CsYH4 (No. 127) was studied in r²SCAN, where its net magnetization equals 0.00 μ_B/atom.
Within r²SCAN, Ca2Nb3Ge4 (P41212) (remark: the magnetic order is undecided) is found to have a net magnetization of 0.07 μ_B/atom.